| Crystal | Symmetry | System | Theory | Mean atomic volume [A^3/atom] |
|---|---|---|---|---|
| Mn3Fe9Co4 | Pmmm, orthorhombic | uniaxial [001] strain of -1.5% | PBE | 11 |